Computed values

We ran binary-encounter-Bethe (BEB) theory on Hartree-Fock orbitals with an ωB97M-V threshold on gaseous Si(NH3) (name: amminesilicon) (remark: not checked against measurements) and found that its ⟨σ_ion v⟩ for Maxwellian electrons at kT_e = 2 eV is 2.7e-15 m³/s, its ⟨σ_ion v⟩ for Maxwellian electrons at kT_e = 3 eV is 1e-14 m³/s, its ⟨σ_ion v⟩ for Maxwellian electrons at kT_e = 5 eV is 3.5e-14 m³/s and its ⟨σ_ion v⟩ for Maxwellian electrons at kT_e = 10 eV is 1e-13 m³/s. When the gas-phase reaction SiF3(NEt2) → SiF2(NEt2) + F is calculated with a collision-limit estimate on ωB97M(2)//PBE0-D3(BJ) (remark: not checked against measurements), the log10 of the upper limit to the high-pressure-limit rate constant (s⁻¹) at 200 °C is -57.0, the log10 of the upper limit to the high-pressure-limit rate constant (s⁻¹) at 300 °C is -44.0 and the log10 of the upper limit to the high-pressure-limit rate constant (s⁻¹) at 400 °C is -34.8. We ran ωB97M-V//ωB97X-D3(BJ) on gaseous BCl2(OSiH3) (name: dichloro(siloxy)borane) (remark: not checked against measurements; the ion is at best metastable) and found that its adiabatic electron affinity EA_ad is -0.09 eV and its anion VDE is 1.58 eV. We ran harmonic transition-state theory on optB88-vdW//rev-vdW-DF2 on the reaction WO(OH)* → WO2* + H* on W(110) (remark: the same calculation in rev-vdW-DF2 missed its lab check on barriers) and found that its log10 kf(200 °C) in s⁻¹ is 7.1, its log10 kf(300 °C) in s⁻¹ is 8.2, its log10 kf(400 °C) in s⁻¹ is 8.9 and its log10 of the reverse rate constant in s⁻¹ at 300 °C, per site at unit coverages is 1.1. When the Sc–Ti pair (neutral atoms, isolated) (lowest-energy electronic solution found) is calculated with scalar-relativistic r²SCAN, the highest occupied molecular orbital (HOMO) energy at r = 0.2 Å is -3.69 eV, the highest occupied molecular orbital (HOMO) energy at r = 0.25 Å is -5.86 eV, the highest occupied molecular orbital (HOMO) energy at r = 0.3 Å is -5.60 eV, the highest occupied molecular orbital (HOMO) energy at r = 0.35 Å is -3.84 eV, the highest occupied molecular orbital (HOMO) energy at r = 0.4 Å is -3.07 eV and the highest occupied molecular orbital (HOMO) energy at r = 0.45 Å is -2.95 eV. When the gas-phase ion-pair formation e⁻ + SnMe2(SiH3) → SnMe(SiH3)⁺ (rearranged) + CH3⁻ + e⁻ is calculated with r²SCAN-D4//ωB97X-D3(BJ) (remark: not checked against measurements), the thermodynamic energy threshold E_thr at 0 K is 8.97 eV. We ran HSE06-D3(BJ)//r²SCAN+rVV10 on the reaction [C4H9O3P]H* + HfCl4 → [C4H9O3P]HfCl3* + HCl at a full inhibitor layer of butylphosphonic acid (bound by BuPO3H2 + OH* → PC4H10O3* + H2O; 4.7 per nm²), less one molecule per cell, on a-Ta2O5 slab with 4.7 surface OH per nm² (in-plane cell area 1.27 nm²) (remark: not checked against measurements; a chelated product may be lower; one patch of a glass that a learned potential made; the reference layer relaxed to a lower form; the slab has a lower form) and found that its reaction energy to the fully separated products, referenced to the separated reactants is -0.47 eV. When *MoOCl4 → *MoCl4 + *O on Mo(110) predosed with hydrogen to 5.3 atoms nm⁻² (slab cell with a surface area of 1.12 nm²) is calculated with optB88-vdW//rev-vdW-DF2 (remark: the same calculation in rev-vdW-DF2 missed its lab check on clean surfaces' barriers; an adsorbed state may be short-lived; it may split as it lands; the saddle has no imaginary mode on a rigid slab; the top lies below the separated reactants or products), the energy barrier for the surface reaction from the adsorbed initial state is -0.02 eV. When the CNC(CH3)(O)NC/Ni(111) adsorption system is calculated with rev-vdW-DF2, the nearest surface Ni distance from adsorbate C is 1.86 Å, the nearest surface Ni distance from adsorbate O is 1.88 Å, the longest C-N bond length in the adsorbate is 1.53 Å, the d(C–C) in the adsorbate is 1.51 Å and the carbon–oxygen bond length in the adsorbate is 1.35 Å. When the gas-phase dissociative ionization e⁻ + Ir(hfac) → Ir⁺ + hfac + 2 e⁻ (hfac: hexafluoroacetylacetonato) is calculated with B2GP-PLYP-D3(BJ)//ωB97X-D3(BJ) (remark: not checked against measurements; includes a large, rough spin-orbit shift; a ground state's spin is unsure), the thermodynamic energy threshold E_thr at 0 K is 12.54 eV. When the step from cyclo[C(CHCH2)CHCHCHCH]* and O* (initial state) to cyclo[C(CHCH)CHCHCHCH]* and OH* (final state) on the Ir(111) facet is calculated with optB88-vdW//rev-vdW-DF2 (remark: not checked against measurements), the ΔE_rxn (species adsorbed separately) is 0.40 eV. When polar orthorhombic (Pca21) ZrO2 with Se on 6.25% of the anion sites (unstrained Zr32O60Se4 supercell) is calculated with r²SCAN+rVV10, the mean strain-clamped static permittivity, electronic plus ionic is 28.7, the long-axis (a) static dielectric constant, strain-clamped is 24.8, the static dielectric constant along b at fixed strain is 27.2 and the clamped static relative permittivity along the polar axis c is 34.0.